{"compound": "Ca1 Si6 Sr2", "space_group": "P6/mmm", "method": "r2SCAN", "remark": "elastically unstable", "elastic constant C11 [GPa]": 61.3, "elastic constant C12 [GPa]": 85.4, "elastic constant C13 [GPa]": 34.2, "elastic constant C33 [GPa]": 90.3, "elastic constant C44 [GPa]": 42.7}
{"compound": "Cs1 F6 Pb2 Rb1", "space_group": "Amm2", "method": "r2SCAN", "energy separation ΔE to the next valence band [eV]": 1.06}